At the DFT (LDA) level, lithium mercury thallium sulfide (LiHg2TlS4) [I-42m, #121] shows a formation enthalpy of -0.51 eV/atom.

At the DFT-r2SCAN level, the Ta-Ir compound TaIr2 [Cmcm, #63] shows a formation enthalpy of -0.65 eV/atom.

At the PET-MAD-S 1.6 (machine-learned potential) level, Ta7W [Cmmm] shows a formation enthalpy of -0.02 eV/atom.

At the MACE-MPA-0 (machine-learned potential) level, magnesium lead tin telluride (MgPb2SnTe4) [P2/m, #10] shows a formation enthalpy of -0.49 eV/atom.

According to DFT (LDA), ZnWSe4 [P2/c] (remark: doubtful: it includes the strain energy of another functional's geometry) has a formation enthalpy of -0.20 eV/atom.

According to r2SCAN+SOC, ThPb [P4/mmm] has a formation enthalpy of -0.44 eV/atom.

According to DFT-HSE06, the Au-Cu compound Au5Cu3 [P4/mmm, #123] has a formation enthalpy of -0.07 eV/atom.

According to RPA@r2SCAN, the Mo-Pt-Al compound MoPtAl [Cmmm, #65] has a formation enthalpy of -0.42 eV/atom.